Calculated properties

RPBE on rescaled r²SCAN geometries run on Al3Ir (space group P6_3/mmc, hexagonal), isolated [2-1-10] wire in vacuum, 0.85 nm in diameter,, 16 atoms per unit cell, composition Al12Ir4 (remark: not checked against measurements; partly reconstructed from the ideal cut) finished: excess energy over the bulk crystal (0 K) = 0.606 eV/atom, excess energy per nominal surface area (0 K) = 1.33 J/m²
r²SCAN+rVV10 run on 5-layer stack of H-MoTe2 in AbA CaC BcB CaC AbA stacking, site order: bottom to top, uppercase = anion (remark: not checked against measurements) finished: mean electrostatic potential at layer 5's atoms minus layer 4's (from the bottom) = -57.3 mV, electron transfer upward from layer 4 to layer 5 = 1.64 ×10¹² cm⁻²
PBEsol ΔSCF on r²SCAN+rVV10 geometries run on bare β-Si3N4(0001), N atom (bonded to 2 C and Si) of intact adsorbed SiH(NMe2)3, coverage 0.67 per nm² (remark: its lab check passed, but had no case like this; the surface is metastable, as it has a lower form; at best metastable, as a reacted form is lower) finished: core-level N 1s binding energy (from the vacuum level of the adsorbate-free surface, calibrated to one measured line) = 404.91 eV, core-level N 1s binding-energy shift (relative to the substrate's own line) = 2.10 eV
binary-encounter-Bethe (BEB) theory on G0W0 levels//ωB97X-D3(BJ) run on gaseous Co(EtCp)F, name: (ethylcyclopentadienyl)fluorocobalt (remark: not checked against measurements) finished: total electron-impact ionization cross section at 10 eV = 0.259 Å², total electron-impact ionization cross section at 12 eV = 0.836 Å², total electron-impact ionization cross section at 15 eV = 2.61 Å², total electron-impact ionization cross section at 20 eV = 6.76 Å², total electron-impact ionization cross section at 30 eV = 13.3 Å², total electron-impact ionization cross section at 50 eV = 19.2 Å²
optB88-vdW on rev-vdW-DF2 geometries run on clean GaN(10-10) surface, ordered monolayer of the thiol C10H5F17S (R-SH → RS* + H*, R = 1H,1H,2H,2H-perfluorodecyl, H* on a surface anion), Γ = 2.03 molecules nm⁻², 1/cell (remark: not checked against measurements) finished: reaction energy per molecule (from the uncoated surface and the gas, negative if favourable) = -3.96 eV
DD-PBE0 on r²SCAN+rVV10 geometries run on perovskite BaTiO3 with 1 Zn and 2 Nb both substituting for Ti per 8 formula units, stress-free Cm structure, most stable atomic arrangement found (remark: not checked against measurements) finished: calculated band gap = 3.50 eV
rev-vdW-DF2 run on reaction Rh(EtCp)(cod)* → Rh(cyclo[C(CHCH3)CHCHCHCH])(cod)* + H* on Rh(211) precovered with 7.9 O per nm², 1.78 nm² cell, cod: 1,5-cyclooctadiene (remark: this method missed its lab check on clean surfaces' barriers; the barrier may be too high, as the path starts above the reactants' lowest state; the surface itself rearranges; the layer rearranges into a higher form than its reference, and a lower one may exist; any barrier to entering the layer is left out) finished: energy of the transition state relative to the gas-phase reactant = -0.11 eV
HSE06 on r²SCAN geometries run on 4H-SiC (space group P6₃mc) in which Zn replaces 6.25% of the Si atoms (3.0×10²¹ cm⁻³), neutral dopant in a periodic supercell, hexagonal site with 4 C neighbors, undoped r2SCAN lattice parameters, 3m site symmetry, without SOC (remark: not checked against measurements; another form is close in energy, and other methods may prefer it; its carriers are neither clearly free nor bound) finished: shift on doping of the fourth-lowest level into which the conduction band edge splits (minority spin) = 0.664 eV, spectral weight of the fourth-lowest level into which the conduction band edge splits (minority spin) = 9 %
HSE06 ΔSCF run on HfO2/SiO2 on strained Si0.5Ge0.5(001) with the in-plane lattice constant of Si, mean line of the regular O atoms inside the amorphous SiO2 on the channel's lower face in a stack (remark: one small model of the interface; the alloy is an ordered stand-in; includes this model's interface dipole) finished: core-level O 1s binding energy (from the valence band maximum of Si0.5Ge0.5, calibrated to one measured line) = 532.51 eV
r²SCAN with half a core hole run on amorphous InGaO_x (In/Ga = 1/2), O atom (neighbours Ga at 1.88 Å (which has 4 O), Ga at 1.94 Å (4 O), In at 2.23 Å (6 O), In at 2.31 Å (6 O)), no defects, quench #3, broadening = 1 eV, energy calibrated to expt. ZnO peak (remark: not checked against measurements; a learned potential made the glass) finished: peak cross-section of the O K-edge absorption (1st of 2 peaks) = 1.19 Mb, peak cross-section of the O K-edge absorption (2nd of 2 peaks) = 1.25 Mb
LAK on r²SCAN geometries run on amorphous indium gallium zinc oxide with an atomic ratio of In:Ga:Zn = 5:1:6, O atom (bonded to 2 In, 1 Ga and 1 Zn; 3.04 Å from the defect) at interstitial H (charge -1; as H on metal; nearest metals In at 1.9 Å, In at 2.1 Å, Zn at 2.7 Å, Zn at 2.9 Å and In at 3.1 Å) (remark: such values missed their lab check; a learned potential made the glass; usually not the lowest form at this charge) finished: quadrupole coupling C_Q of ¹⁷O = -2.04 MHz
r²SCAN run on Zn and Hf co-doped wurtzite Al0.67Sc0.33N (2.08% and 2.08% of cation sites, respectively), fully relaxed, one Al30Sc16HfZnN48 SQS, uniform switching through the layered hexagonal (P6_3/mmc) structure (remark: not checked against measurements) finished: switching barrier = 82.1 meV per formula unit, energy of the reversed state relative to the start, with the dopants left in place = 6.3 meV per formula unit, spontaneous polarization (half the charge switched along c) = 108.7 μC/cm²
DD-RSH-CAM run on cubic La2O3, Ar interstitial (remark: the carriers may be the host's own; a lower state may be missing; a charge may not be stable; the guest may have taken a host atom's site; this method missed its lab check) finished: highest stable charge = 2 e
HSE run on near-interface oxygen vacancy in a-La2O3/a-HfO2, 5.7 Å from interface 1 in a-La2O3, coordinated by 4 La (remark: one site in one model; the defect moves or rebonds away from this site) finished: net spin moment (charge state +2) = 0.00 μB, shortest distance across the vacancy, La-La (charge state +2) = 3.53 Å
RPBE//rev-vdW-DF2 run on reaction AlH2(N(CH3)3)* → AlH2* + N(CH3)3* on Al/Cu-terminated η2-CuAl(001) (axes b < c < a) (remark: this method puts whole depositions too far uphill) finished: reaction energy (each species adsorbed separately) = 0.15 eV
HSE06 on r²SCAN geometries run on amorphous Ga-Zn oxide (Ga:Zn = 2:1), O atom (bonded to 3 Ga at 1.82 to 2.00 Å), defect-free, quenched sample 4 (remark: such values missed their lab check; a learned potential made the glass) finished: quadrupole coupling C_Q of ¹⁷O = -4.48 MHz
LAK on r²SCAN geometries run on F-43m BP host with germanium incorporated at 1.56% of the boron lattice positions (6.7×10²⁰ cm⁻³), periodically doped with neutral impurities, r2SCAN cell parameters from before doping, excluding SOC (remark: not checked against measurements) finished: shift of the valence band edge on doping (aligned at the host's cores) = -0.016 eV, spectral weight kept by the valence band edge = 99 %, share of the valence band edge on Ge = 0.9 %, shift of the conduction band edge on doping (aligned at the host's cores) = -0.074 eV, spectral weight kept by the conduction band edge = 97 %, share of the conduction band edge on Ge = 2.8 %
r²SCAN run on 3C-SiC (space group F-43m, cubic), pair made of a B-on-Si substitution and a C antisite on the Si site, 3C polytype, charge 0, Cs symmetry, local vibrational mode: the 4th highest of 6, mostly of atoms other than the defect's C and B, in a phonon gap (remark: its lab check passed, but had no case like this) finished: harmonic wavenumber = 699 cm-1, harmonic wavenumber (¹³C in place of ¹²C at the defect's C) = 698 cm-1, harmonic wavenumber (¹³C in place of ¹²C at a C 1.68 Å from the defect's C) = 691 cm-1
HSE06//r²SCAN+rVV10 run on OH-terminated MgO(111) (initial bridging hydroxyl density 13.1 nm⁻²) with 13.1 OH/nm² exchanged for Br, reaction OH(surface) + 1/2 Br2(g) → Br(surface) + 1/2 O2(g) + 1/2 H2(g), periodic surface cell, 0.92 nm² in area (remark: not checked against measurements; a rebuilt layer, which a real surface needn't reach) finished: mean reaction energy (from zero up to this coverage) = 2.38 eV
r²SCAN+rVV10 run on single Si adatom on the Mg(0001) surface (remark: not checked against measurements) finished: adsorption energy from the free atom (negative if bound) = -3.315 eV
rev-vdW-DF2 run on bare tetragonal W2N(001), of the β-Mo2N type, ordered monolayer of the thiol C6H6S (R-SH → RS* + ½ H2, R = phenyl), 3.64 molecules per nm², 2 per cell (remark: not checked against measurements) finished: work function of the uncoated surface = 4.23 eV
LAK with a full core hole on r²SCAN geometries run on amorphous indium gallium zinc oxide with an atomic ratio of In:Ga:Zn = 1:4:1, O atom (of a hydroxyl; neighbours Ga at 1.85 Å (which has 4 O), In at 2.11 Å (5 O); H at 1.020 Å; 1.02 Å from the defect) at interstitial H (charge +1; as a hydroxyl; nearest metals In at 2.4 Å, Ga at 2.5 Å, Ga at 2.6 Å, Ga at 2.8 Å and Ga at 3.0 Å), spectrum broadened by 1 eV, photon energies calibrated using the experimental ZnO peak (remark: such values missed their lab check; a learned potential made the glass) finished: onset of the O K-edge absorption (where the cross-section reaches 0.25 Mb) = 533.61 eV, centroid of the O K-edge absorption (over 528 to 548 eV) = 539.82 eV, peak energy of the O K-edge absorption (1st of 3 peaks) = 536.4 eV, peak energy of the O K-edge absorption (2nd of 3 peaks) = 539.9 eV, peak energy of the O K-edge absorption (3rd of 3 peaks) = 543.1 eV
r²SCAN ΔSCF on r²SCAN+rVV10 geometries run on hydroxylated monoclinic HfO2(-111), with 2.3 terminal OH, 2.3 bridging OH and 2.3 H2O per nm², Cl atom (bonded to Hf of the surface; accepting 3 H bonds from O) of reacted HCl (split into Cl (on Hf) and H (on O)), coverage 0.76 per nm² (remark: its lab check passed, but had no case like this; other products may be lower) finished: core-level Cl 2p3/2 binding energy (from the vacuum level of the adsorbate-free surface, calibrated to one measured line) = 203.37 eV
HISS run on hexagonal BN, N vacancy defect, overall spin moment 1 μB when the defect charge is 0, 0 μB when it is -1 (remark: this method missed its lab check) finished: transition level above valence band (0/-1) = 4.95 eV, transition level below conduction band (0/-1) = 1.31 eV